harmonic transition-state theory on r2SCAN+rVV10//rev-vdW-DF2 predicts that the reaction Ni(CH3CH(CH3)NCHCHNC(CH3)CH3)(iPr-dad)* → Ni(iPr-dad)* + CH3CH(CH3)NCHCHNC(CH3)CH3* on Al-terminated Ni2Al3(10-11) (iPr-dad: 1,4-diisopropyl-1,4-diazabutadiene) (remark: the same calculation in rev-vdW-DF2 missed its lab check on barriers; no saddle, as the path falls straight to the products; a reactant or product has no intact minimum) has a log10 of the backward rate constant in site⁻¹ s⁻¹ at 300 °C and unit coverages of 3.9.
optB88-vdW//rev-vdW-DF2 gives MoO2Br2 adsorbed on the Mo(321) surface precovered with 7.2 × 10^14 CO/cm² (in-plane cell area 1.11 nm²) (remark: the same calculation in rev-vdW-DF2 missed its lab check on clean surfaces; the layer rearranges into a higher form than its reference, and a lower one may exist; it may split as it lands; an adsorbed state may be short-lived) an adsorption energy difference from the bare surface (positive if weaker) of 1.72 eV.